Simulation summary

| formula | space group | system | functional | remark | result |
|---|---|---|---|---|---|
| ScHf2N | Cmmm | - | HSE06 | - | minimum optical phonon frequency ω_min at the Γ point (imaginary modes negative) 116.2 cm^-1 |
| MgMoSe4 | C2/c | +3% (010) biaxial strain, out-of-plane dimension fixed | rVV10 | - | minimum optical phonon frequency ω_min at the Γ point (imaginary modes negative) -35.32 cm^-1 |
| Cs2LiOCl | P4/mmm | - | PBEsol | doubtful: two programs disagree under PBEsol | minimum optical phonon frequency ω_min at the Γ point (imaginary modes negative) -38.26 cm^-1 |
| In3GaP3As | Pm | (001) biaxial strain, ε = -0.75% | PBEsol | - | minimum optical phonon frequency ω_min at the Γ point (imaginary modes negative) 52.17 cm^-1 |
| K2Na2SeTe | P4mm | - | PBEsol | - | minimum optical phonon frequency ω_min at the Γ point (imaginary modes negative) 67.85 cm^-1; mean electronic dielectric constant ε_∞ 4.200; Tr(κ_L)/3 at 300 K 1.087 W m-1 K-1; lattice contribution to the thermal conductivity normal to the c axis at 300 K 1.205 W m-1 K-1; lattice thermal conductivity parallel to c (300 K) 0.852 W m-1 K-1; isotopically pure lattice thermal conductivity κ_pure at 300 K, averaged over x, y and z 1.091 W m-1 K-1 |
| YHfGe | P4/nmm | - | PET-OMat-S (machine-learned potential) | - | minimum optical phonon frequency ω_min at the Γ point (imaginary modes negative) 98.62 cm^-1 |
| Ag2CuSnS4 | I-4 | - | PBEsol | - | minimum optical phonon frequency ω_min at the Γ point (imaginary modes negative) 45.69 cm^-1; ρ_ph(300 K) in the ab plane 47.05 micro-ohm cm; phonon-limited resistivity along the c axis at 300 K 48.12 micro-ohm cm; λ_e-ph 0.304; electronic MFP λ_e (T = 300 K) 5.677 nm |
| CdHgZn2S4 | Cm | uniaxial strain ε = +0.75% along [010] | PBEsol | - | minimum optical phonon frequency ω_min at the Γ point (imaginary modes negative) 29.54 cm^-1 |
| ZnAlBO4 | I-4 | at 4 gigapascals | PBEsol | - | minimum optical phonon frequency ω_min at the Γ point (imaginary modes negative) 186.5 cm^-1; mean electronic dielectric constant ε_∞ 3.181; directionally averaged long-wavelength refractive index 1.783; linear birefringence (e-ray index minus o-ray index) -0.004 |
| TaTi2AlB | P4/mmm | - | r²SCAN | - | minimum optical phonon frequency ω_min at the Γ point (imaginary modes negative) 149.1 cm^-1 |
| VPd3Au2 | Cmmm | - | r²SCAN | not the ground state | minimum optical phonon frequency ω_min at the Γ point (imaginary modes negative) 84.43 cm^-1 |
| NbAg2Cu | P4/mmm | - | HSE06 | - | minimum optical phonon frequency ω_min at the Γ point (imaginary modes negative) 96.08 cm^-1 |
| Li2HfP2 | P-3m1 | - | PBEsol | - | minimum optical phonon frequency ω_min at the Γ point (imaginary modes negative) 161.7 cm^-1 |
| Ti4GePN2 | P-6m2 | - | PET-OMat-S (machine-learned potential) | - | minimum optical phonon frequency ω_min at the Γ point (imaginary modes negative) 116.3 cm^-1 |
| Ca3Te2Se | Immm | - | HSE06 | - | minimum optical phonon frequency ω_min at the Γ point (imaginary modes negative) 76.39 cm^-1 |
| Hf2VS3Te3 | P3m1 | on the lattice of Hf2NbS3Te3 | rVV10 | - | minimum optical phonon frequency ω_min at the Γ point (imaginary modes negative) 16.60 cm^-1 |